Formula, Symmetry, Theory, Remark, Result
"Hf2Si(101) (I4/mcm) deposited on AlN(11-20) (P6_3mc), lattice match 2", -, r2SCAN+rVV10, this method failed a lab check: work of separation, work per unit area to separate the interface into two free surfaces 2.39 J m-2
"PbSe(100) (Fm-3m) deposited on Bi2GeTe4(0001) (R-3m), lattice match 2", -, r2SCAN+rVV10, -, work per unit area to separate the interface into two free surfaces 0.327 J m-2; minimum atom–atom distance between film and substrate 3.56 angstrom; interfacial dipole shift -0.141 eV
HfRu(110) (Pm-3m) deposited on B4C(010) (Cm), -, r2SCAN+rVV10, -, minimum atom–atom distance between film and substrate 2.12 angstrom; interfacial dipole shift -0.206 eV
Fm-3m CsF(100) on Fm-3m SrS(100), -, r2SCAN+rVV10 with HSE06 band edges, -, valence band offset ΔE_v (positive if lower in SrS) -3.91 eV; conduction band offset ΔE_c (positive if lower in SrS) 0.0180 eV
"Ru(10-11) (P6_3/mmc) deposited on Ta2N(10-10) (P-31m), lattice match 3", -, r2SCAN+rVV10, -, work per unit area to separate the interface into two free surfaces 4.87 J m-2; minimum atom–atom distance between film and substrate 2.25 angstrom; contact potential difference Φ(Ru) − Φ(Ta2N) 0.795 eV
Re2TaTi, Fm-3m, DFT-r2SCAN, -, atomic volume 15.6 Å^3/atom
Co2FeAl(110) (Fm-3m) deposited on GdScO3(001) (Pnma), -, r2SCAN+rVV10, this method failed a lab check: work of separation, work per unit area to separate the interface into two free surfaces 1.68 J m-2
P63/mmc C(0001) on Fm-3m NaCl(100), -, r2SCAN+rVV10, this method failed a lab check: work of separation, work per unit area to separate the interface into two free surfaces 0.247 J m-2
CoSi2(110) (Fm-3m) deposited on ZnS(110) (F-43m), -, r2SCAN+rVV10, this method failed a lab check: work of separation, work per unit area to separate the interface into two free surfaces 1.53 J m-2
Fe(110) on ZnGa2O4(001) (spinel structure), -, r2SCAN+rVV10, this method failed a lab check: a work of adhesion's change between two substrates, reversible work per unit area to separate the interface into two free surfaces 1.73 J m-2; work of adhesion (limited to the metal's work of cohesion) 1.73 J m-2; wetting angle 113 °
Cu(111) (Fm-3m) deposited on CdBr2(0001) (P6_3mc) [4H polytype], -, r2SCAN+rVV10, -, minimum atom–atom distance between film and substrate 2.87 angstrom; interfacial dipole shift 0.567 eV
Be(0001) (P6_3/mmc) deposited on BeS(110) (F-43m), -, r2SCAN+rVV10, this method failed a lab check: work of separation, work per unit area to separate the interface into two free surfaces 0.468 J m-2
"TaO2(110) (P4_2/mnm)/BAs(111)B (F-43m) contact, lattice match 2", -, r2SCAN+rVV10 with HSE06 band edges, this method failed a lab check: a barrier's change between two metals on one substrate, n-type SBH 1.57 eV; p-type SBH 0.181 eV
Ba2SnO4(001) (I4/mmm) deposited on MgO(100) (Fm-3m), -, r2SCAN+rVV10, -, work per unit area to separate the interface into two free surfaces 0.740 J m-2; minimum atom–atom distance between film and substrate 2.16 angstrom; interfacial dipole shift -1.74 eV
GaP(110) contacted by V, -, DFT-r2SCAN, -, energy per unit interface area -0.00524 J m-2
Al2Hf6O, Fm-3m, DFT-r2SCAN, -, atomic volume 18.4 Å^3/atom
Im-3m K(110) on Pm-3m NbIr3(110), -, r2SCAN+rVV10, -, work per unit area to separate the interface into two free surfaces 1.31 J m-2; minimum atom–atom distance between film and substrate 3.19 angstrom; contact potential difference Φ(K) − Φ(NbIr3) -2.24 eV
CaS(100) (Fm-3m) deposited on HfO2(001) (P4_2/nmc), -, r2SCAN+rVV10, -, work per unit area to separate the interface into two free surfaces 0.568 J m-2; minimum atom–atom distance between film and substrate 2.55 angstrom; interfacial dipole shift -0.452 eV
YPt2(111) (Fd-3m) deposited on K3Sb(0001) (P6_3/mmc), -, r2SCAN+rVV10, -, minimum atom–atom distance between film and substrate 2.80 angstrom; interfacial dipole shift 3.58 eV
BiMgZnInO6, R3, an estimate of the branch point (r2SCAN), -, branch-point energy relative to the valence band maximum 2.74 eV
"P-31m Ta2N(0001) on 4H SiC(10-10), fit 2", -, r2SCAN+rVV10 with HSE06 band edges, this method failed a lab check: a barrier's change between two metals on one substrate, n-type SBH 1.33 eV; p-type SBH 1.81 eV
interface of In0.5625Ga0.4375As0.0625Sb0.9375 with In0.125Al0.875As0.4375Sb0.5625 on a (001) In0.125Al0.875Sb substrate, -, HSE06 + SOC, -, conduction band offset ΔE_c (positive if lower in In0.5625Ga0.4375As0.0625Sb0.9375) 0.500 eV; valence band offset ΔE_v (positive if lower in In0.125Al0.875As0.4375Sb0.5625) 0.488 eV; calculated band gap E_g of In0.5625Ga0.4375As0.0625Sb0.9375 0.190 eV; calculated band gap E_g of In0.125Al0.875As0.4375Sb0.5625 1.18 eV
Ir(110) (Fm-3m) deposited on TiAl(110) (P4/mmm), -, r2SCAN+rVV10, -, work per unit area to separate the interface into two free surfaces 5.74 J m-2; minimum atom–atom distance between film and substrate 2.36 angstrom; contact potential difference Φ(Ir) − Φ(TiAl) 0.843 eV
NdMg2(111) (Fd-3m)/Be2C(111) (Fm-3m) contact, -, r2SCAN+rVV10 with HSE06 band edges, this method failed a lab check: a barrier's change between two metals on one substrate; 4f levels left out, n-type SBH 0.857 eV; p-type SBH 1.05 eV